At the r2SCAN, for the best-conducting or the mean polarisation level, Ca<sub>2</sub>YS<sub>3</sub> (P-3m1) shows a photon energy at which transitions between bands give an ε2 of 1 for the best-conducting or the mean polarisation of 0.96 eV and an energy of the lowest plasmon for the best-conducting or the mean polarisation of 1.91 eV. At the r2SCAN, for the best-conducting or the mean polarisation level, Ge<sub>2</sub>NbN<sub>4</sub> (P6<sub>3</sub>/mmc) shows a photon energy at which transitions between bands give an ε2 of 1 for the best-conducting or the mean polarisation of 1.89 eV. According to r2SCAN, for the best-conducting or the mean polarisation, Lu<sub>2</sub>Sc<sub>3</sub>O<sub>7</sub> (C2/m) has a photon energy at which transitions between bands give an ε2 of 1 for the best-conducting or the mean polarisation of 5.54 eV and an energy of the lowest plasmon for the best-conducting or the mean polarisation of 1.81 eV. At the r2SCAN, for the best-conducting or the mean polarisation level, Ca<sub>3</sub>InO<sub>2</sub> (P6<sub>3</sub>/mmc) shows a photon energy at which transitions between bands give an ε2 of 1 for the best-conducting or the mean polarisation of 0.83 eV.